{"formula": "O'3-sodium manganese(III) oxide", "xc": "r2SCAN", "net moment [μB/atom]": 0.00}
{"formula": "SO3I3Cl", "sg": "P2_1", "xc": "HSE06+D3", "net moment [μB/atom]": 0.00}
{"formula": "Na2AgCu3O6", "sg": "C2/m", "xc": "r2SCAN+rVV10", "net moment [μB/atom]": 0.00}
{"formula": "Hf2TcRh", "sg": "Fm-3m", "xc": "r2SCAN", "net moment [μB/atom]": 0.00}
{"formula": "GaZnVTi", "sg": "F-43m", "xc": "r2SCAN", "net moment [μB/atom]": 0.49}
{"formula": "Li2MgSnS4", "sg": "I-4", "xc": "r2SCAN", "net moment [μB/atom]": 0.00}
{"formula": "As4S4·2H2O", "sg": "P1", "xc": "r2SCAN+D4", "net moment [μB/atom]": 0.00}
{"formula": "Ir4PtB2", "sg": "R-3m", "xc": "r2SCAN", "net moment [μB/atom]": 0.00}
{"formula": "ZnCo", "sg": "Pm-3m", "xc": "PBE", "net moment [μB/atom]": 0.32}
{"formula": "MnCuK2F6", "sg": "Cmmm", "xc": "r2SCAN+U", "net moment [μB/atom]": 0.40}
{"formula": "europium oxysulfate", "sg": "C2/c", "xc": "PBE", "net moment [μB/atom]": 1.33}
{"formula": "TlCr2F7", "sg": "C2/m", "xc": "r2SCAN+rVV10", "net moment [μB/atom]": 0.00}
{"formula": "La2KCl5", "sg": "I4/mcm", "xc": "HSE06+D3", "net moment [μB/atom]": 0.00}
{"formula": "IrZrSb", "sg": "Pnma", "xc": "r2SCAN+rVV10", "net moment [μB/atom]": 0.00}
{"formula": "Pd3Tm3Ge2Si", "sg": "P-62m", "xc": "PBE", "remark": "4f moments left out", "net moment [μB/atom]": 0.00}
{"formula": "BiUPo", "sg": "I4/mmm", "xc": "r2SCAN+rVV10", "net moment [μB/atom]": 0.00}
{"formula": "LiAuBr4", "sg": "C2/c", "xc": "HSE06+D3", "net moment [μB/atom]": 0.00}
{"formula": "Ta2NiEuBa2O9", "sg": "P3m1", "xc": "r2SCAN+U", "remark": "the magnetic order is undecided", "net moment [μB/atom]": 0.00}
{"formula": "VAgCs2S4", "sg": "Fddd", "xc": "r2SCAN", "net moment [μB/atom]": 0.00}
{"formula": "Ba2Sb2As", "sg": "Fmmm", "xc": "PBE", "net moment [μB/atom]": 0.00}
{"formula": "Ba4O3I2", "sg": "Ibam", "xc": "r2SCAN", "net moment [μB/atom]": 0.00}
{"formula": "germanium monohydride", "sg": "I2_13", "xc": "r2SCAN", "net moment [μB/atom]": 0.00}
{"formula": "Pb6As2S11", "sg": "P-3", "xc": "r2SCAN", "net moment [μB/atom]": 0.00}
{"formula": "PdCaTe", "sg": "Pnma", "xc": "PBE", "net moment [μB/atom]": 0.00}
{"formula": "BiZnK", "sg": "P6_3/mmc", "xc": "HSE06", "net moment [μB/atom]": 0.00}
{"formula": "Ti2Cu2La2Ba2O11", "sg": "P4/mmm", "xc": "r2SCAN", "net moment [μB/atom]": 0.00}
{"formula": "europous carbonate", "sg": "Pmmn", "xc": "r2SCAN+rVV10", "net moment [μB/atom]": 1.40}
{"formula": "VSeCl", "sg": "I-4m2", "xc": "r2SCAN", "net moment [μB/atom]": 0.67}
{"formula": "Cd2MnMg", "sg": "Fm-3m", "xc": "r2SCAN", "net moment [μB/atom]": 0.99}
{"formula": "FeFrF3", "sg": "C2/m", "xc": "r2SCAN+U", "net moment [μB/atom]": 0.00}
{"formula": "AgRb2O2", "sg": "Immm", "xc": "r2SCAN", "net moment [μB/atom]": 0.00}
{"formula": "KNi4As3", "sg": "P4/mmm", "xc": "r2SCAN", "net moment [μB/atom]": 0.00}